r2SCAN meta-GGA gives HoTc2 in P63/mmc a ΔE_f of -0.2 eV atom⁻¹.
r2SCAN meta-GGA predicts that tetragonal Sr-Ni-Ga-Sn compound Sr2Ni4Ga3Sn in #115 has a ΔE_f of -0.4 eV atom⁻¹.
r2SCAN+rVV10 gives monoclinic C7H6AgF3N4O3S in #4 a ΔE_f of -0.5 eV atom⁻¹.
r2SCAN meta-GGA gives LaCo3Zn2 in P6/mmm a ΔE_f of -0.1 eV atom⁻¹.
r2SCAN meta-GGA predicts that hexagonal calcium zinc fluoride (Ca4Zn3F14) in #189 has a ΔE_f of -3.5 eV atom⁻¹.
r2SCAN meta-GGA gives La2Au4Al3 in Cmce a ΔE_f of -0.7 eV atom⁻¹.
r2SCAN meta-GGA gives La2Y3Ir2 in C2/m a ΔE_f of -0.6 eV atom⁻¹.
r2SCAN meta-GGA predicts that monoclinic La-Ni-Sn compound La3Ni4Sn2 in #12 has a ΔE_f of -0.5 eV atom⁻¹.
r2SCAN+rVV10 predicts that trigonal plutonium chloride (PuCl2) in #164 has a ΔE_f of -2.2 eV atom⁻¹.
r2SCAN meta-GGA predicts that Rh2CuGe in P4/mmm has a ΔE_f of -0.3 eV atom⁻¹.
r2SCAN+rVV10 predicts that monoclinic C8H5NiS5 in #4 has a ΔE_f of 0.1 eV atom⁻¹.
r2SCAN+rVV10 predicts that RbNa2LiI4 in Cmcm has a ΔE_f of -1.5 eV atom⁻¹.
r2SCAN meta-GGA gives orthorhombic rubidium lithium copper hydride (Rb2LiCuH4) in #70 a ΔE_f of -0.3 eV atom⁻¹.
r2SCAN meta-GGA gives Rb3BiO3 in P213 a ΔE_f of -1.5 eV atom⁻¹.
r2SCAN+rVV10 gives monoclinic sodium thallium neptunium chloride (NaTl2NpCl8) in #10 a ΔE_f of -1.7 eV atom⁻¹.
r2SCAN meta-GGA predicts that rhombohedral Rh-Pt-Al compound RhPt2Al4 in #166 has a ΔE_f of -1.1 eV atom⁻¹.